ZrNbB2 (C2), Ga substituting for B (9-fold site), 1 in 14; PBEsol; density of states N(E) averaged over approximately EF ± 0.4 eV 0.427 states/eV per atom
Cu2GeSe3 (P31m); r2SCAN+SOC; density of states N(E) averaged over approximately EF ± 0.4 eV 0.438 states/eV per atom